Computed values

When Al₅N₃P₂ (R3m) is calculated with PET-MAD-S 1.6 (machine-learned potential), the formation energy is -0.94 eV per atom.